Calculated properties

Crystal	Symmetry	Theory	Energy relative to the composition-weighted average of GaAl2N3 and InAl2N3 in their Cm forms [meV/atom]
InGaAl4N6	Cm	DFT-PBE	16.80